DFT results

FeB-type hafnium monosilicide [Pnma, #62]
functional: GGA-PBE
electronic density of states near the Fermi level (within about 0.2 eV): 0.220 states/eV per atom

C1 Si7 [R3, #146], +1.6% (0001) biaxial strain
functional: GGA-PBE
electronic density of states near the Fermi level (within about 0.2 eV): 0.116 states/eV per atom
E$_{strained}$ − E$_{unstrained}$: 4.969 meV per atom
mean in-plane stress σ$_∥$ (positive = tensile): 3.031 GPa

Ge3C [P3m1]
functional: RPBE+D3
electronic density of states near the Fermi level (within about 0.2 eV): 0.087 states/eV per atom

Co1 Ir2 Ru3 [P-3m1, #164], [0001] axis strained uniaxially by -1.5%
functional: PW91
electronic density of states near the Fermi level (within about 0.2 eV): 1.062 states/eV per atom
spin polarisation in the vicinity of the Fermi level: -8.40 %
largest atomic spin magnetic moment: 1.265 μB

B3 N4 Sc1 [Imm2, #44]
functional: PBE+D3(BJ)
electronic density of states near the Fermi level (within about 0.2 eV): 0.185 states/eV per atom

Ag2 Al3 Ni1 [P4/mmm, #123], +0.75% (001) biaxial strain
functional: GGA-PBEsol
electronic density of states near the Fermi level (within about 0.2 eV): 0.227 states/eV per atom
E$_{strained}$ − E$_{unstrained}$: 0.611 meV per atom
mean in-plane stress σ$_∥$ (positive = tensile): 0.714 GPa

AuCu3-type YIn$_3$ [Pm-3m, #221]
functional: GGA-PBE
electronic density of states near the Fermi level (within about 0.2 eV): 0.450 states/eV per atom
mean carrier speed at the Fermi energy: 7.370 10⁵ m/s
Hill shear modulus: 25.38 GPa
Young's modulus (Voigt–Reuss–Hill average): 65.86 GPa
single-crystal elastic constant C11: 85.52 GPa
single-crystal elastic constant C12: 38.58 GPa

Nb3 W1 [R-3m, #166], constrained to the WMo$_3$ lattice
functional: WC
electronic density of states near the Fermi level (within about 0.2 eV): 0.965 states/eV per atom
mean carrier speed at the Fermi energy: 6.288 10⁵ m/s

Ag2 B1 Ga1 Si2 [P-6m2, #187]
functional: GGA-PBEsol
electronic density of states near the Fermi level (within about 0.2 eV): 0.212 states/eV per atom

Al7 Ca1 Ge1 Sr1 [P4mm, #99], constrained to the BaSrAl$_7$Ge lattice
functional: GGA-PBE
remark: doubtful
electronic density of states near the Fermi level (within about 0.2 eV): 0.321 states/eV per atom

In1 Na3 [I4/mmm, #139], at a pressure of 6 GPa
functional: GGA-PBE
electronic density of states near the Fermi level (within about 0.2 eV): 0.472 states/eV per atom
mean carrier speed at the Fermi energy: 6.381 10⁵ m/s

Au2 Na1 [Fd-3m, #227], ε = +1.5% along [110], all other strain components zero
functional: GGA-PBE
electronic density of states near the Fermi level (within about 0.2 eV): 0.249 states/eV per atom
E$_{strained}$ − E$_{unstrained}$: 1.515 meV per atom
uniaxial stress (tension positive): 1.662 GPa

TiCl2 [P-3m1], at 1.5 GPa
functional: LDA
electronic density of states near the Fermi level (within about 0.2 eV): 0.642 states/eV per atom

alpha-Sn [Fd-3m]
functional: r²SCAN
remark: doubtful
electronic density of states near the Fermi level (within about 0.2 eV): 0.030 states/eV per atom

ordered Sn$_{0.75}$Si$_{0.25}$ [R3m, #160]
functional: TPSS
electronic density of states near the Fermi level (within about 0.2 eV): 0.064 states/eV per atom

Fe1 Te2 Zr6 [P-62m, #189], [1-100] axis strained uniaxially by +1.5%
functional: GGA-PBE
electronic density of states near the Fermi level (within about 0.2 eV): 0.802 states/eV per atom